Relaxed structures from a DFT study of As on N's site next to Sc on Ga's site in GaN (P63mc)

They can include metastable forms, forms that only their symmetry keeps from distorting, and reference structures, such as a clean host or a free molecule. Many lattices were held, and may come from another functional. Learned potentials proposed many of the starting structures, and made any amorphous part.

A supercell with the defect (1 As, 77 Ga, 77 N and 1 Sc atoms, charge +2, net moment 2 μB), relaxed in HSE06:
156
Lattice="11.1438 -2.7574 5.1846 -1.592 -8.2721 10.3692 6.3679 -5.5148 -10.3692" pbc="T T T"
N 7.965 -6.424 -8.384
Ga 6.351 -7.357 -7.805
N 6.332 -7.376 -5.859
N 9.593 -7.385 -5.857
N 4.722 -4.614 -5.865
N 12.741 -7.35 -5.806
Ga 7.963 -6.583 -5.292
Ga 6.362 -9.2 -5.181
Ga 4.764 -6.439 -5.193
Ga 11.151 -6.435 -5.182
Sc 7.958 -4.579 -3.444
N 7.959 -6.616 -3.333
N 6.188 -3.575 -3.349
N 6.35 -9.219 -3.229
N 9.568 -9.223 -3.225
N 12.739 -9.19 -3.233
N 15.909 -9.199 -3.247
N 4.779 -6.427 -3.234
N 11.134 -6.427 -3.227
N 3.139 -3.671 -3.233
Ga 4.764 -10.119 -2.59
Ga 7.957 -10.112 -2.595
Ga 11.161 -10.126 -2.598
Ga 14.322 -10.113 -2.593
Ga 6.356 -7.383 -2.613
Ga 9.559 -7.388 -2.608
Ga 12.731 -7.354 -2.596
Ga 15.894 -7.367 -2.625
Ga 4.733 -4.583 -2.618
As 7.962 -4.591 -0.923
N 6.365 -12.864 -0.625
N 4.763 -10.129 -0.636
N 7.96 -10.111 -0.633
N 11.164 -10.125 -0.647
N 14.323 -10.113 -0.64
N 6.344 -7.383 -0.646
N 9.567 -7.388 -0.641
N 12.717 -7.354 -0.642
N 3.186 -7.349 -0.644
N 4.729 -4.595 -0.647
N 11.193 -4.595 -0.64
N 3.175 -1.834 -0.632
Ga 4.775 -11.959 0.023
Ga 11.159 -11.955 -0.007
Ga 7.948 -11.945 0.014
Ga 14.324 -11.945 0.001
Ga 6.345 -9.241 -0.005
Ga 9.582 -9.248 -0.001
Ga 12.74 -9.192 -0.001
Ga 4.762 -6.439 0.012
Ga 11.146 -6.44 0.013
Ga 14.298 -6.435 -0.002
Ga 3.115 -3.67 0.001
Ga 1.588 -0.905 0.022
Ga 7.956 -6.733 0.145
Ga 6.088 -3.521 0.142
N 9.56 -14.708 1.938
N 11.155 -11.948 1.94
N 3.191 -9.181 1.941
N 6.37 -9.184 1.938
N 9.566 -9.19 1.944
N 3.182 -3.685 1.946
N 4.779 -11.952 1.987
N 7.957 -11.947 1.981
N 14.329 -11.948 1.953
N 12.735 -9.193 1.951
N 7.955 -6.473 2.019
N 1.598 -6.427 1.952
N 4.778 -6.433 1.958
N 11.128 -6.428 1.96
N 6.336 -3.661 2.011
N 9.581 -3.662 2.021
Ga 6.37 -12.863 2.626
Ga 9.574 -12.869 2.562
Ga 12.741 -12.861 2.589
Ga 4.774 -10.091 2.564
Ga 7.966 -10.087 2.565
Ga 11.153 -10.117 2.592
Ga 14.327 -10.109 2.586
Ga 3.177 -7.351 2.592
Ga 6.336 -7.369 2.635
Ga 9.575 -7.37 2.631
Ga 12.717 -7.361 2.588
Ga 1.586 -4.596 2.598
Ga 4.746 -4.616 2.633
Ga 7.957 -4.601 2.583
Ga 11.175 -4.611 2.638
Ga 3.201 -1.849 2.569
Ga 6.371 -1.807 2.631
N 9.605 -12.885 4.505
N 12.749 -12.869 4.538
N 1.616 -10.113 4.546
N 4.773 -10.057 4.507
N 7.976 -10.056 4.508
N 11.146 -10.112 4.545
N 12.712 -7.361 4.539
N 3.181 -7.337 4.545
N 1.592 -4.587 4.55
N 7.957 -4.598 4.529
N 14.326 -15.621 4.573
N 6.362 -7.355 4.568
N 9.555 -7.344 4.563
N 4.78 -4.608 4.565
N 11.153 -4.595 4.573
N 6.37 -12.861 4.66
Ga 4.631 -11.868 5.069
Ga 8.106 -11.867 5.072
Ga 12.734 -14.695 5.195
Ga 11.177 -11.946 5.185
Ga 14.326 -11.944 5.178
Ga 3.184 -9.161 5.19
Ga 6.375 -9.189 5.189
Ga 9.574 -9.172 5.194
Ga 12.736 -9.195 5.185
Ga 1.597 -6.421 5.189
Ga 4.774 -6.44 5.204
Ga 7.957 -6.43 5.188
Ga 11.139 -6.433 5.199
Ga 3.194 -3.698 5.196
Ga 6.373 -3.678 5.187
Ga 9.543 -3.682 5.178
N 8.138 -11.85 7.026
N 12.726 -14.699 7.138
N 11.186 -11.943 7.137
N 3.163 -9.156 7.143
N 6.373 -9.209 7.144
N 9.576 -9.161 7.142
N 1.581 -6.428 7.141
N 4.781 -6.447 7.149
N 7.958 -6.433 7.139
N 11.151 -6.431 7.139
Ga 9.597 -12.854 7.758
Ga 12.759 -12.866 7.774
Ga 1.589 -10.107 7.776
Ga 4.747 -10.084 7.757
Ga 7.995 -10.087 7.762
Ga 11.154 -10.105 7.772
Ga 6.374 -7.361 7.775
Ga 0 -7.348 7.788
Ga 3.173 -7.33 7.78
Ga 9.556 -7.335 7.774
N 4.757 -10.076 9.725
N 7.982 -10.081 9.731
N 11.15 -10.106 9.732
N 6.374 -7.366 9.729
N 3.177 -7.328 9.736
N 9.549 -7.341 9.727
Ga 11.211 -11.933 10.38
Ga 6.372 -9.185 10.384
Ga 3.146 -9.142 10.365
Ga 9.593 -9.146 10.38
Ga 8.238 -11.797 10.521
N 11.142 -11.943 12.328
N 6.371 -9.196 12.331
N 9.548 -9.199 12.327
Ga 7.96 -10.08 13.008

A supercell with the defect (1 As, 77 Ga, 77 N and 1 Sc atoms, charge +2), relaxed in HSE06:
156
Lattice="11.1438 -2.7574 5.1846 -1.592 -8.2721 10.3692 6.3679 -5.5148 -10.3692" pbc="T T T"
N 7.956 -6.435 -8.414
Ga 6.359 -7.339 -7.777
N 12.751 -7.366 -5.851
N 6.36 -7.304 -5.823
N 9.561 -7.31 -5.848
N 4.74 -4.553 -5.813
Ga 6.345 -9.128 -5.19
Ga 9.595 -9.112 -5.187
Ga 4.761 -6.419 -5.186
Ga 7.967 -6.419 -5.192
Ga 11.166 -6.439 -5.246
N 11.149 -6.467 -3.307
N 6.367 -9.187 -3.235
N 9.551 -9.198 -3.237
N 12.73 -9.213 -3.242
N 15.908 -9.18 -3.22
N 4.779 -6.439 -3.231
N 7.972 -6.428 -3.231
N 3.174 -3.694 -3.22
N 6.37 -3.682 -3.227
Ga 4.77 -10.092 -2.584
Ga 7.951 -10.103 -2.604
Ga 11.142 -10.115 -2.594
Ga 14.326 -10.116 -2.594
Ga 12.719 -7.38 -2.598
Ga 6.378 -7.345 -2.594
Ga 9.566 -7.347 -2.604
Ga 15.893 -7.345 -2.588
Ga 4.779 -4.614 -2.594
Ga 7.988 -4.595 -2.608
N 7.95 -10.133 -0.658
N 4.776 -10.102 -0.625
N 11.129 -10.149 -0.646
N 14.349 -10.138 -0.646
N 12.743 -7.514 -0.644
N 3.197 -7.359 -0.627
N 9.554 -7.386 -0.645
N 6.392 -7.343 -0.639
N 4.8 -4.606 -0.642
N 8.037 -4.584 -0.641
N 3.207 -1.858 -0.574
N 6.356 -12.845 -0.544
Ga 11.133 -11.968 -0.003
Ga 14.336 -11.954 -0.002
Ga 4.752 -11.931 0.041
Ga 7.963 -11.948 0.032
Ga 12.749 -9.297 0.005
Ga 6.374 -9.186 -0.01
Ga 9.54 -9.229 -0.015
Ga 14.243 -6.504 0.011
Ga 4.792 -6.444 0.001
Ga 7.99 -6.44 0.009
Ga 3.206 -3.7 0.027
Ga 6.375 -3.684 -0.005
Ga 1.58 -0.932 0.007
Ga 11.175 -6.675 0.1
N 11.146 -11.956 1.946
N 14.331 -11.952 1.948
N 6.369 -9.191 1.945
N 9.547 -9.199 1.933
N 1.607 -6.401 1.95
N 6.384 -3.688 1.94
N 9.567 -14.705 1.957
N 7.961 -11.951 1.968
N 4.758 -11.947 1.98
N 3.158 -9.206 1.992
N 12.749 -9.216 1.954
N 11.143 -6.492 2.029
N 4.776 -6.441 1.962
N 7.967 -6.439 1.958
N 3.207 -3.668 1.958
N 9.559 -3.673 1.993
Ga 6.359 -12.873 2.583
Ga 9.557 -12.869 2.584
Ga 12.745 -12.873 2.572
Ga 4.78 -10.112 2.558
Ga 7.964 -10.111 2.576
Ga 11.144 -10.108 2.565
Ga 14.336 -10.124 2.6
Ga 3.172 -7.35 2.56
Ga 6.371 -7.356 2.583
Ga 9.536 -7.381 2.624
Ga 12.742 -7.398 2.633
Ga 1.596 -4.551 2.557
Ga 4.784 -4.596 2.584
Ga 7.956 -4.613 2.612
Ga 11.15 -4.627 2.615
Ga 3.185 -1.827 2.576
Ga 6.38 -1.848 2.576
N 6.357 -12.859 4.535
N 9.563 -12.855 4.532
N 12.755 -12.879 4.518
N 4.841 -10.134 4.523
N 7.988 -10.104 4.524
N 11.16 -10.073 4.505
N 6.359 -7.353 4.544
N 4.777 -4.582 4.538
N 1.624 -4.422 4.51
N 14.331 -15.624 4.561
N 9.543 -7.358 4.563
N 3.136 -7.346 4.554
N 12.753 -7.35 4.571
N 7.962 -4.601 4.552
N 11.13 -4.607 4.569
Ga 7.952 -11.941 5.13
Ga 11.176 -11.911 5.079
Ga 1.634 -6.166 5.122
Ga 12.73 -14.711 5.172
Ga 4.771 -11.976 5.19
Ga 14.323 -11.952 5.187
Ga 6.452 -9.182 5.183
Ga 9.575 -9.19 5.18
Ga 12.75 -9.187 5.181
Ga 3.55 -9.057 5.245
Ga 4.807 -6.387 5.188
Ga 7.965 -6.431 5.194
Ga 11.14 -6.437 5.191
Ga 6.382 -3.674 5.183
Ga 9.551 -3.678 5.199
Sc 0.853 -8.582 5.663
N 11.182 -11.871 6.992
N 12.711 -14.716 7.124
N 7.951 -11.932 7.086
N 3.116 -9.192 7.088
N 6.355 -9.195 7.131
N 9.547 -9.182 7.129
N 1.553 -6.477 7.087
N 4.758 -6.449 7.129
N 7.952 -6.439 7.139
N 11.135 -6.421 7.141
N 0.015 -9.166 7.396
Ga 9.59 -12.853 7.488
Ga 12.659 -12.874 7.697
Ga 4.788 -10.134 7.784
Ga 7.974 -10.109 7.759
Ga 11.152 -10.075 7.752
Ga 6.367 -7.351 7.775
Ga 3.167 -7.327 7.793
Ga 9.551 -7.347 7.778
Ga 1.58 -10.191 7.895
Ga -0.063 -7.291 7.932
N 12.214 -12.995 9.633
As 10.183 -12.814 9.746
N 4.783 -10.112 9.718
N 7.978 -10.064 9.719
N 11.216 -9.875 9.68
N 3.167 -7.371 9.723
N 6.364 -7.345 9.722
N 9.555 -7.324 9.731
Ga 3.194 -9.196 10.392
Ga 6.361 -9.159 10.362
Ga 9.581 -9.148 10.375
Ga 7.848 -11.79 10.479
N 6.377 -9.201 12.306
N 9.547 -9.18 12.339
Ga 7.961 -10.089 12.994
